Compound; System; Method; Remark; Result
polar orthorhombic (Pca2_1) Hf0.5Zr0.5O2, Gd on 12.5% of cation sites, Ti on 6.25% of cation sites, compensating O vacancies on 3.12% of O sites; stress-free, one quasi-random Hf13Zr13Gd4Ti2O62 cell; r²SCAN+rVV10; the polar phase is strongly distorted; "density 7.974 g/cm³; effective polar phonon frequency 288 cm-1"
monoclinic (P21/c) Hf0.5Zr0.5O2 with Gd on 3.12% of the cation sites and F on 1.56% of the anion sites; stress-free, one quasi-random Zr16Hf15GdO63F cell; r²SCAN+rVV10; -; "density 7.914 g/cm³; effective polar phonon frequency 345 cm-1"
wurtzite GaN with Sc on 41.7% of the cation sites; (0001) film at -2% biaxial strain, one quasi-random Ga28Sc20N48 cell; r²SCAN+rVV10; -; "density 4.974 g/cm³; effective polar phonon frequency (perpendicular to c) 554 cm-1; effective polar phonon frequency (along c) 495 cm-1"
m-phase HfO2 with P21/c symmetry; clamped to the polar phase's (111) plane at -3% biaxial strain, in its own lowest orientation; r²SCAN+rVV10; the monoclinic phase is strongly distorted; "density 10.352 g/cm³; effective polar phonon frequency 326 cm-1"